Simulation summary

HSE06 hybrid DFT run on CuAlS2 (space group P63/mmc) finished: calculated smallest direct gap = 2.793 eV, median energy of the optical transitions = 7.377 eV [experiment: CuAlS2 (chalcopyrite, I-42d): band gap = 3.5 eV (direct)]
HSE06 hybrid DFT run on In2Al4AsPSb4 (space group Cm), +1.12% [001]/[010] shear strain finished: calculated smallest direct gap = 0.304 eV